Calculated properties

| formula | space group | system | theory | result |
|---|---|---|---|---|
| AlCl3 | R-3 | neutral Li interstitial, 32-atom cell, Al-rich | r2SCAN+D3(BJ) | ΔEf 1.0 eV |
| MgScPd5Pt | I212121, orthorhombic | - | MACE-MPA-0 (machine-learned potential) | B0 128 GPa |
| Ni3Cu2Ga | Cmmm, orthorhombic | (100) surface plane, film 7.3 angstroms in thickness | LDA | WF 5.0 eV |
| BeZn3Te4 | I-42m, tetragonal | - | PBEsol+D3(BJ) | theoretical max. energy gap near EF 1.670 eV; theoretical HOMO-LUMO gap 1.670 eV |